Simulation summary

With ωB97X-D3(BJ), we obtain for the reactant complex of the gas-phase reaction Si(OCH3)3(CH2CH2CH3) + Si(O)(OSiH3)2 → Si(OCH3)(OSiH3)2(OSi(OCH3)2(CH2CH2CH3)) (singlet; second reactant: a molecular model of a silanone, which is an Si=O; surface modeled: silica) a Si-O distance (bond that the reaction breaks) of 1.76 Å, a Si-O Mayer bond order (bond that the reaction breaks) of 0.75, a Si-O distance (shorter bond that the reaction forms) of 1.79 Å, a Si-O Mayer bond order (shorter bond that the reaction forms) of 0.65, a Si-O distance (longer bond that the reaction forms) of 2.90 Å and a Si-O Mayer bond order (longer bond that the reaction forms) of 0.09.
With B3LYP-D4/C-PCM, we obtain for the first transition state in the aqueous cleavage of the Si-O bond of Si(OSiH3)2(SiH3)-OSiH3 (a cluster model of silicon's native oxide) by HF2⁻ (3 further explicit waters, etchant at 1 mol/L, associative path; at this point: Si-F forms) a Si-O distance (bond to the leaving group) of 1.654 Å, a magnitude of the imaginary frequency of 77 cm-1, a Si-F distance (forming bond) of 2.173 Å and an angle between the forming bond and the bond to the leaving group of 82 degrees.
Calculations on the intermediate in the aqueous cleavage of the Si-O bond of Si(OH)3-OSO2OH (a cluster model of SiO2 in sulfuric acid) by H3PO4 (3 further explicit waters, etchant at 1 mol/L, associative path; at this point: adduct) with B3LYP-D4/C-PCM yield a Si-O distance (bond to the leaving group) of 1.850 Å.
With B3LYP-D4/C-PCM, we obtain for the third intermediate in the aqueous cleavage of the Si-O bond of Si(OH)3-OH by HF with acetic acid (3 further explicit waters, etchant at 1 mol/L, its parts already together, associative path; at this point: adduct) a Si-O distance (bond to the leaving group) of 1.833 Å, a Si-F distance (new bond) of 1.707 Å and an angle between the new bond and the bond to the leaving group of 177 degrees.
With ωB97X-D3(BJ), we obtain for the saddle point on the gas-phase reaction path from Si(OCH$_{3}$)$_{3}$(CH$_{2}$CH$_{2}$CH$_{3}$) + B(OH)(OSiH$_{3}$)$_{2}$ to Si(OCH$_{3}$)$_{2}$(CH$_{2}$CH$_{2}$CH$_{3}$)(OB(OSiH$_{3}$)$_{2}$) + CH$_{3}$OH (singlet path; second reactant: a molecular model of boron's hydroxyl; surface modeled: silica) a Si-O distance (breaking bond) of 1.80 Å, a Si-O Mayer bond order (breaking bond) of 0.78, a H-O distance (breaking bond) of 1.39 Å, a H-O Mayer bond order (breaking bond) of 0.23, a Si-O distance (forming bond) of 2.10 Å and a Si-O Mayer bond order (forming bond) of 0.46.
Calculations on the second transition state in the aqueous cleavage of the Si-O bond of Si(OH)3-OSiH3 (a cluster model of SiO2) by F⁻ with NH4⁺ (3 further explicit waters, etchant at 1 mol/L, its parts already together, associative path; at this point: Si-O breaks) with B3LYP-D4/C-PCM yield a Si-O distance (bond to the leaving group) of 2.348 Å and a magnitude of the imaginary frequency of 129 cm-1.
Calculations on the third transition state in the aqueous cleavage of the Si-O bond of Si(OH)3-OTi(OH)3 (a cluster model of a silicate of Ti) by acid hydrolysis with H3O⁺ (3 further explicit waters, etchant at 1 mol/L, associative path; at this point: Si-O breaks) with B3LYP-D4/C-PCM yield a Si-O distance (bond to the leaving group) of 2.242 Å and a magnitude of the imaginary frequency of 166 cm-1.
With B3LYP-D4/C-PCM, we obtain for the first transition state in the aqueous cleavage of the Si-O bond of Si((CH2)3NH2)(OH)2-OSiH3 (a cluster model of a low-k film or a silane's monolayer) by F⁻ (3 further explicit waters, etchant at 1 mol/L, associative path; at this point: Si-F forms) a Si-O distance (bond to the leaving group) of 1.710 Å, a magnitude of the imaginary frequency of 116 cm-1, a Si-F distance (forming bond) of 2.114 Å and an angle between the forming bond and the bond to the leaving group of 174 degrees.
With B3LYP-D4/C-PCM, we obtain for the first transition state in the aqueous cleavage of the Si-O bond of Si-OH at a corner of the cage Si4O6, whose other corners bear H (a cluster model of SiO2) by H3PO4 (3 further explicit waters, etchant at 1 mol/L, associative path; at this point: Si-O forms) a Si-O distance (bond to the leaving group) of 1.619 Å, a magnitude of the imaginary frequency of 95 cm-1, a Si-O distance (forming bond) of 2.347 Å and an angle between the forming bond and the bond to the leaving group of 78 degrees.
With B3LYP-D4/C-PCM, we obtain for the second intermediate in the aqueous cleavage of the Si-O bond of Si(OH)F2-OSiH3 (a cluster model of SiO2) by HO2⁻ (keeping its O-O bond) (3 further explicit waters, etchant at 1 mol/L, associative path; at this point: adduct) a Si-O distance (bond to the leaving group) of 1.722 Å.
Calculations on the third intermediate in the aqueous cleavage of the Si-O bond of SiF3-OB(OH)3⁻ (a cluster model of borosilicate glass) by HF2⁻ (3 further explicit waters, etchant at 1 mol/L, associative path; at this point: adduct) with B3LYP-D4/C-PCM (remark: continuum solvation is poor at so high a charge) yield a Si-O distance (bond to the leaving group) of 1.894 Å.
Calculations on the first intermediate in the aqueous cleavage of the Si-O bond of Si(OH)3-OSn(OH)3 (a cluster model of a silicate of Sn) by HF2⁻ (3 further explicit waters, etchant at 1 mol/L, associative path; at this point: adduct) with B3LYP-D4/C-PCM yield a Si-O distance (bond to the leaving group) of 1.645 Å, a Si-F distance (new bond) of 1.803 Å and an angle between the new bond and the bond to the leaving group of 90 degrees.
With ωB97X-D3(BJ), we obtain for the gas-phase TS connecting the reactants CH$_{3}$CH$_{2}$OH and cyclo[OSiH$_{2}$OSiH$_{2}$OSiH$_{2}$] with the product CH$_{3}$CH$_{2}$OSiH$_{2}$OSiH$_{2}$OSiH$_{2}$OH (singlet path; second reactant: a molecular model of a siloxane ring of three Si; surface modeled: silica) a Si-O distance (forming bond) of 1.80 Å and a Si-O Mayer bond order (forming bond) of 0.76.
With B3LYP-D4/C-PCM, we obtain for the first transition state in the aqueous cleavage of the Si-O bond of Si(OSi(OH)3)2F-OSi(OH)3 (a cluster model of SiO2) by HF (3 further explicit waters, etchant at 1 mol/L, associative path; at this point: Si-F forms and H transfer) a Si-O distance (bond to the leaving group) of 1.629 Å, a magnitude of the imaginary frequency of 236 cm-1, a Si-F distance (forming bond) of 2.195 Å and an angle between the forming bond and the bond to the leaving group of 81 degrees.
With B3LYP-D4/C-PCM, we obtain for the fourth transition state in the aqueous cleavage of the Si-O bond of SiF3-OSi(OH)3 (a cluster model of SiO2) by NH2O⁻ (3 further explicit waters, etchant at 1 mol/L, associative path; at this point: Si-O breaks and H transfer) a Si-O distance (bond to the leaving group) of 2.368 Å and a magnitude of the imaginary frequency of 84 cm-1.
With ωB97X-D3(BJ), we obtain for gaseous Si(OH)⁺ (singlet, cation of: hydroxosilicon) a Si-O distance of 1.540 Å.
Calculations on the third transition state in the aqueous cleavage of the Si-O bond of Si(NH2)2(OH)-OSiH3 (a cluster model of silicon oxynitride) by H3PO4 (3 further explicit waters, etchant at 1 mol/L, associative path; at this point: Si-O forms) with B3LYP-D4/C-PCM yield a Si-O distance (bond to the leaving group) of 1.665 Å, a magnitude of the imaginary frequency of 158 cm-1, a Si-O distance (forming bond) of 2.300 Å and an angle between the forming bond and the bond to the leaving group of 168 degrees.
Calculations on the third transition state in the aqueous cleavage of the Si-O bond of SiF2-O in the ring SiF2O(SiH2O)2 (a cluster model of strained SiO2) by water (helped by H3PO4) (3 further explicit waters, etchant at 1 mol/L, associative path; at this point: Si-O breaks and H transfer) with B3LYP-D4/C-PCM yield a Si-O distance (bond to the leaving group) of 1.881 Å and a magnitude of the imaginary frequency of 664 cm-1.
Calculations on the third transition state in the aqueous cleavage of the Si-O bond of SiF3-OAs(OH)2 (a cluster model of arsenic-doped oxide) by OH⁻ (3 further explicit waters, etchant at 1 mol/L, associative path; at this point: 3 H transfers) with B3LYP-D4/C-PCM yield a Si-O distance (bond to the leaving group) of 1.821 Å and a magnitude of the imaginary frequency of 666 cm-1.
Calculations on the transition state in the aqueous cleavage of the Si-O bond of Si(CH3)3-OSiH3 (a cluster model of a low-k organosilicate) by H3PO4 (3 further explicit waters, etchant at 1 mol/L, direct path with no adduct; at this point: Si-O forms, Si-O breaks and 3 H transfers) with B3LYP-D4/C-PCM yield a Si-O distance (bond to the leaving group) of 1.882 Å, a magnitude of the imaginary frequency of 544 cm-1, a Si-O distance (forming bond) of 2.239 Å and an angle between the forming bond and the bond to the leaving group of 178 degrees.
Calculations on the second transition state in the aqueous cleavage of the Si-O bond of Si(OH)3-OH by HF2⁻ (no further explicit waters, etchant at 1 mol/L, associative path; at this point: Si-O breaks and H transfer) with B3LYP-D4/C-PCM yield a Si-O distance (bond to the leaving group) of 1.953 Å and a magnitude of the imaginary frequency of 125 cm-1.
Calculations on the second transition state in the aqueous cleavage of the Si-O bond of Si(OSiH3)(CH3)2-OSiH3 (a cluster model of a low-k organosilicate) by acid hydrolysis with H3O⁺ (3 further explicit waters, etchant at 1 mol/L, associative path; at this point: Si-O breaks) with B3LYP-D4/C-PCM yield a Si-O distance (bond to the leaving group) of 2.322 Å and a magnitude of the imaginary frequency of 62 cm-1.
Calculations on the third transition state in the aqueous cleavage of the Si-O bond of SiF3-OSi(CH3)3 (a cluster model of a silylated oxide or low-k film) by HF (3 further explicit waters, etchant at 1 mol/L, associative path; at this point: Si-O breaks and H transfer) with B3LYP-D4/C-PCM yield a Si-O distance (bond to the leaving group) of 3.087 Å and a magnitude of the imaginary frequency of 59 cm-1.
With B3LYP-D4/C-PCM, we obtain for the intermediate in the aqueous cleavage of the Si-O bond of Si(OH)2F-OSi(OH)3 (a cluster model of SiO2) by HO2⁻ (keeping its O-O bond) (3 further explicit waters, etchant at 1 mol/L, associative path; at this point: adduct) a Si-O distance (bond to the leaving group) of 1.667 Å.